Computed values

When ZrCo3Ge2 in C2/m is calculated with r2SCAN, the magnetic moment is 0.00 μB/atom.
When Rb2BaGeTe4 in P2_12_12_1 is calculated with r2SCAN+rVV10, the magnetic moment is 0.00 μB/atom.
We ran r2SCAN+rVV10 on BaGe2Te2Se3 in I4_1/amd and found that its magnetic moment is 0.00 μB/atom.
We ran r2SCAN+U on Cu4Ge9O20 in I4_1/a and found that its magnetic moment is 0.00 μB/atom.
When Ga4GeTe2Se2 in C2 is calculated with r2SCANh, the magnetic moment is 0.00 μB/atom.
When BaCuAuO4 in C2/m is calculated with r2SCAN, the magnetic moment is 0.00 μB/atom.
We ran r2SCAN on BeScAlTiO6 in Pna2_1 and found that its magnetic moment is 0.00 μB/atom.
We ran HSE06 on SrCu3O4 in Pm-3n and found that its magnetic moment is 0.00 μB/atom.
When MgTa3B8 in P6/mmm is calculated with r2SCAN, the magnetic moment is 0.00 μB/atom.
We ran r2SCAN+rVV10 on In2Se3 in P21 and found that its magnetic moment is 0.00 μB/atom.
When PdUS2 in P2_1/c is calculated with r2SCAN (remark: the magnetic order is undecided), the magnetic moment is 0.00 μB/atom.
When FeAu7 in Fm-3m is calculated with r2SCAN, the magnetic moment is 0.00 μB/atom.
We ran r2SCAN on HfTaN2 in Pbcm and found that its magnetic moment is 0.00 μB/atom.
We ran r2SCAN on Sc2NbC2Se in P-3m1 and found that its magnetic moment is 0.00 μB/atom.
We ran r2SCAN on Ru4Ga4Ge4Si in Cmce and found that its magnetic moment is 0.00 μB/atom.
When LiGe2Br5 in C2/m is calculated with r2SCAN+rVV10, the magnetic moment is 0.00 μB/atom.